DFT results

CaMgAuIn in Cmc21 by MGGAC -> density of states within about 0.2 eV of the Fermi level 0.392 states/eV per atom
CaPdPtGe2 in I-4m2, Au substituting for Pd, 1 in 5 by HSEsol -> density of states within about 0.4 eV of the Fermi level 0.319 states/eV per atom
CoPtF6 in P-31c by HSE06 -> calculated widest gap near the Fermi level 3.590 eV, calculated gap between filled and empty levels 3.590 eV, largest spin moment on one atom 2.743 μB
HfO2 in Pca21, (110) surface, 10.9 Å film by PBEsol -> electron affinity 1.8 eV [lab value: HfO2 (phase not stated): electron affinity 2.7 eV]
Hf₂CoGe₂ in P4/mbm, No. 127 by MACE-MPA-0 (machine-learned potential) -> volume 17 Å³ per atom
Co₂AgAl in P6̄m2, No. 187 by HSE06 -> calculated band gap 0.0 eV
Ti4SnBiN2 in P-6m2, (11-20) surface, 8.0 Å film by AM05 -> density of states within about 0.2 eV of the Fermi level 0.639 states/eV per atom
anatase TiO₂, substitutional silver impurity at the titanium site, 1 in 10 by r2SCAN -> calculated widest gap near the Fermi level 1.204 eV, calculated gap between filled and empty levels 0.609 eV [lab value: undoped TiO2 (anatase, I41/amd): band gap 3.2 eV]
CrF5 in Pbcm, V substituting for Cr, 1 in 4 by HSE06 (remark: doubtful) -> calculated widest gap near the Fermi level 2.979 eV
Cd₄Sn₃GeAs₈ in C2, No. 5 by PBEsol -> energy of formation -0.1 eV per atom
Cu5AsSe6 in C2/m, neutral Se vacancy (site 1 of 2), 36-atom cell by r2SCAN -> mean outward shift of the defect site's first shell of neighbours -0.031 Å, largest shift of a host atom 0.505 Å
Sc₂CSe(112̄0) surface in R3m, No. 160, 5.6 Å film by TPSS -> ionization potential 3.6 eV
SrCaAuN in P2₁/m, No. 11, substitutional lead impurity at the calcium site, 1 in 8 by BEEF-vdW (remark: doubtful: the moment doesn't fit the electron count, so bands are partly filled on this k-mesh) -> net spin moment of the cell 0.887 μB, largest spin moment on one atom 0.213 μB
SrCaAg₂(110) surface in P4/mmm, No. 123, 10.6 Å film by r2SCAN -> work function 2.6 eV
YRhPt₂ in P4/mmm, No. 123, neutral yttrium self-interstitial, 32-atom cell, from the pure elements by PBEsol (remark: doubtful: the cell, or its vacuum, may be too small for this result) -> defect formation energy 2.6 eV
RbKTlFeO₄ in I4̄, No. 82 by PBEsol+SOC (remark: not the ground state) -> net moment 0.6 μB per atom
1T-PdSe2 in P-3m1, sheet, 4 layers by r2SCAN+D3(BJ) -> mean distance to the nearest neighbour 2.514 Å, height between the outermost atoms 17.43 Å, mean spacing of the layers 4.939 Å
Cd₂SnS₂Se(112̄0) surface in P3m1, No. 156, 9.9 Å film by r2SCAN+D3(BJ) -> surface energy 0.6 J/m²
Ca₂IrRh₃ in R3̄m, No. 166, neutral rhodium-site vacancy, 24-atom cell by revTPSS (remark: doubtful: the average over energy may be far from the value at the Fermi level itself, and can even change the other way) -> density of states within about 0.4 eV of the Fermi level 0.940 states/eV per atom
WAl₃ in Pmm2, No. 25, substitutional tantalum impurity at the tungsten site, 1 in 8 by r2SCAN+rVV10 -> density of states within about 0.4 eV of the Fermi level 0.320 states/eV per atom
MgGa2 in Fd-3m by LDA -> density of states within about 0.4 eV of the Fermi level 0.449 states/eV per atom
BaSrPtZn in R3m, No. 160, neutral strontium-on-platinum antisite defect, 28-atom cell, from the pure elements by PBEsol -> defect formation energy 3.7 eV
VCoPt₁₄ in P4/mmm, No. 123, neutral cobalt-on-platinum antisite defect (site 1 of 5), 32-atom cell by r2SCAN -> mean outward shift of the defect site's first shell of neighbours -0.033 Å, largest shift of a host atom 0.035 Å
CaBi₂S₄, ultrathin sheet by r2SCAN -> ionization potential 6.8 eV
Ni₂Sn₃ in P6₃/mmc, No. 194, neutral nickel-site vacancy, 30-atom cell, Sn-rich by PBEsol -> defect formation energy 0.4 eV
CsVN2 in Fd-3m by optB86b-vdW -> mean electron mass 0.21 electron masses
HfGeO4 in P-421m by PBEsol -> lowest optical phonon at the zone centre (negative if imaginary) 85.24 cm⁻¹
YScRuAg(110) surface in P4mm, No. 99, 9.3 Å film by r2SCAN+rVV10 -> work function 3.8 eV
Ba₂Cu₄SnGe₃ in P4̄m2, No. 115, neutral germanium-site vacancy (4-fold site), 30-atom cell by HSE06 -> density of states within about 0.4 eV of the Fermi level 0.425 states/eV per atom
Cd3HgSeTe3 in P1, Ag substituting for Cd (site 3 of 3), 1 in 12 by HSE06 -> calculated widest gap near the Fermi level 0.667 eV, calculated gap between filled and empty levels 0.000 eV
Cr₂Se₂ClI in Pmm2, No. 25, ultrathin sheet, 1 layer by r2SCAN+rVV10 -> mean distance to the nearest neighbour 2.506 Å, height between the outermost atoms 5.712 Å, lattice constant a 3.640 Å, lattice constant b 5.008 Å
Ru₃Ni₂Al₅ in P2/m, No. 10 by r2SCAN+rVV10 -> density of states within about 0.4 eV of the Fermi level 0.272 states/eV per atom